First-principles data

trigonal N₂SnZn [P3m1], (11-20) surface plane, 5.1 Å thick film
functional: r2SCAN meta-GGA
ionization potential: 5.54 eV

Zn2TiO4 [P4122], neutral Zn-on-Ti antisite, 28-atom cell
functional: PBEsol+U
calculated widest gap near the Fermi level: 2.739 eV
calculated gap between filled and empty levels: 0.000 eV
measured: undoped Zn2TiO4 (cubic inverse spinel, Fd-3m): optical gap = 3.56 eV (direct Tauc plot, phase assigned within multiphase powder, diffuse reflectance Tauc plot)

21R-CSi, substitutional B on the C site (site 5 of 7), 4.76% B doping
functional: DFT (PBE)
remark: doubtful
net spin moment of the cell: 0.174 μB
largest spin moment on one atom: 0.030 μB

1T-HfS₂, 2D form, thickness of 2 layers
functional: DFT (PBE)
hole mass (harmonic mean over directions): 0.259 m_e

tetragonal MoO₆Te [P4cc]
functional: r2SCAN meta-GGA
mean electron effective mass: 0.39 electron masses

trigonal ordered Sn₀.₂₅Ge₀.₇₅ [P3m1]
functional: r2SCAN meta-GGA
density of states within about 0.4 eV of the Fermi level: 0.069 states/eV per atom

ZrHfCN [I-4m2]
functional: WC
density of states within about 0.4 eV of the Fermi level: 0.224 states/eV per atom

orthorhombic ordered Ta₀.₅Nb₀.₅N [Imm2], (1 0 0) surface plane, 7.3 Å thick film
functional: DFT (PBEsol)
density of states within about 0.2 eV of the Fermi level: 0.525 states/eV per atom